crystal	symmetry	system	theory	result
Ta3B2	#127	C_i	r2SCAN meta-GGA	E_bind (single C interstitial) -1.57 eV; change in cell volume induced by one extra carbon atom 8.5 Å^3; change in total magnetization of the cell upon insertion of one C atom 0.00 μ_B
HfTaMn	#74	-	r2SCAN meta-GGA	crystal density 13.25 g cm⁻³; E_hull (compound itself excluded from the hull) 38 meV/atom; E_coh per atom 5.91 eV atom⁻¹; DOS at the Fermi level 0.78 per eV per atom